First-principles data

Q: What does r2SCAN meta-GGA give for Ba2CuZn (space group No. 160) (at 4.5 GPa)?
A: The lowest optical phonon at the zone centre (negative if imaginary) is 70.61 cm⁻¹.

Q: What does PET-OMat-S (machine-learned potential) give for Ni2AgZn (space group No. 123) (at 6 GPa)?
A: The lowest optical phonon at the zone centre (negative if imaginary) is 141.9 cm⁻¹.